| Crystal | Symmetry | System | Method | Remark | Result |
|---|---|---|---|---|---|
| Ni2CoMn (100) surface | I4/mmm | 5.2 Å film | HSE06 | - | calculated VBM–CBM gap 0.00 eV |
| CdAg2GeSeTe3 | Cm | - | PBEsol | without LO-TO splitting | highest optical phonon frequency at Γ 238 cm-1 |
| SnGe5SeTe5 | Pm | Bi-on-Sn substitution (BiSn), 1 in 4 | r2SCAN | - | calculated largest spacing between adjacent energy levels near the Fermi level 0.511 eV; calculated occupied-unoccupied gap 0.000 eV |
| 2H-BaNiO3 | P63/mmc | Mo substituting for Ni, 1 in 6 | HSE06 | - | ΔE_sub -4.72 eV |
| Cu2V (10-10) surface | P6/mmm | 10.7 Å film | r2SCAN | - | E_surf 2.62 J/m² |
| CrMgRb2H6 | P-3m1 | - | LDA | - | largest single-site spin moment (m_max) 1.759 μ_B |
| Cu3AsSe4 | I-42m | Ca substituting for Cu (site 1 of 2), 1 in 12 | HSE06 | doubtful: it includes the strain energy of another functional's geometry | ΔE_sub -2.35 eV |
| Nb | - | Pt on a lattice site (PtNb), 1 in 32 | r2SCAN | - | ΔE_sub -1.87 eV |